DFT results

When CoMnNi6Pt6 [No. 8] is calculated with PBEsol, the N(E) within ~0.4 eV of E_F is 1.307 states/eV per atom, the spin polarization P close to the Fermi level is -38.91 % and the maximum local spin moment is 3.281 μ_B. When Ni4Se [No. 114] is calculated with PBEsol, the N(E) within ~0.4 eV of E_F is 0.931 states/eV per atom. When ordered Hf0.25Zr0.75P [No. 187] is calculated with M11-L, the N(E) within ~0.4 eV of E_F is 0.359 states/eV per atom. When Sn3Ge2Si [P3m1] (+0.75% biaxial strain in the (0001) plane) is calculated with PBEsol, the N(E) within ~0.4 eV of E_F is 0.158 states/eV per atom, the energy difference ΔE with respect to the unstrained lattice is 0.961 meV per atom and the mean biaxial stress (tension positive) is 0.762 GPa.